First-principles data

(112) GaAlSb2 surface (P-4m2), slab: large | the study of adsorption in HSE06 (starting from r2SCAN's structures) | E_ads of CO (HSE06): -0.53 eV
(110) Hg2SnSiP4 surface (I-4) | the study of adsorption in HSE06 (starting from r2SCAN's structures) | E_ads of CO (HSE06): -0.77 eV